Calculated properties

| crystal | case | functional | remark | core-level Zn 2p3/2 binding energy (from the vacuum level of the adsorbate-free surface, calibrated to one measured line) [eV] |
|---|---|---|---|---|
| hydroxylated w-ZnO(0001) with a bridging OH coverage of 5.6 nm⁻² | surface Zn atom (bonded to 4 O; 1.2 Å below the adsorbate-free surface's top heavy atom) beside intact adsorbed trisilylamine, adsorption density 0.92 nm⁻² | r2SCAN ΔSCF on r2SCAN+rVV10 geometries | its lab check passed, but had no case like this; the slab has an unscreened polarization field; the slab's own field lowers the top's lines by roughly 0.2 eV against the substrate's; its calibration, in a metal, may not carry over; at best metastable, as a reacted form is lower; a bond of the surface opens | 1024.62 |